Sr12Ag2MgIn (Cmmm, No. 65) was studied in MACE-MPA-0 (machine-learned potential), where its V/N equals 44.0 Å³/atom.
NpAsS (P4/nmm, No. 129) ((001) in-plane biaxial strain of +0.5%) was studied in r²SCAN, where its V/N equals 21.7 Å³/atom.
Within CHGNet 0.3.0 (machine-learned potential), MnIrCoSn (F-43m, No. 216) (uniaxial strain ε = +1% along [110]) is found to have a V/N of 14.7 Å³/atom.
Within GAM, Ba2RuMgN (P4/mmm, No. 123) is found to have a V/N of 27.5 Å³/atom.
Ti2PtNiCu2Al2 (P-4m2, No. 115) was studied in r²SCAN, where its V/N equals 13.6 Å³/atom.
Within PBEsol, BaTl2Se2O8 (R-3m, No. 166) is found to have a V/N of 16.7 Å³/atom.
Within r²SCAN, In3Ga2PAs4 (Cm, No. 8) is found to have a V/N of 25.5 Å³/atom.
Within rigid-ion Morse (force field), thortveitite-type Sc2Ge2O7 (under 3 GPa pressure) is found to have a V/N of 12.4 Å³/atom.
Within SevenNet-l3i5 (machine-learned potential), MgFe2B2 (I4/mmm, No. 139) is found to have a V/N of 10.3 Å³/atom.
Within PET-MAD-S 1.6 (machine-learned potential), Sr4PbS5 (I4/m, No. 87) is found to have a V/N of 27.5 Å³/atom.
Within MACE-MPA-0 (machine-learned potential), Mo2Ru3 (I4/mmm) is found to have a V/N of 15.1 Å³/atom.
Within vdW-DF2, CSe2 (P42/mnm, No. 136) (under 3 GPa pressure) is found to have a V/N of 26.3 Å³/atom.
BaSrCuP2 (Cmc21, No. 36) was studied in PET-OMAD-S (machine-learned potential), where its V/N equals 26.0 Å³/atom.
Nb5Ir4Pd (P4/mmm) (+1% uniaxial strain along [001]) was studied in PBEsol, where its V/N equals 15.7 Å³/atom.
Within r2SCAN+SOC, Pt6CuSb (P4/mmm) (P4/mmm order with 67% unlike pairs) is found to have a V/N of 15.4 Å³/atom.
Within PBEsol, Cs4BeAsP (R3m, No. 160) is found to have a V/N of 40.1 Å³/atom.